Calculated properties

Task: estimate the PBEsol result for Pd_{i} in diamond cubic Si [Fd-3m, No. 227] (neutral charge state).
Answer: Pd-Si bond length (4 nearest Si atoms) 2.46 Å and Pd–Si distance (5th to 10th nearest Si atoms) 2.73 Å